Simulation summary

| Formula | Symmetry | Method | V/N [Å^3/atom] |
|---|---|---|---|
| titanium orthosilicate | I-4 | DFT (r2SCAN) | 20.6 |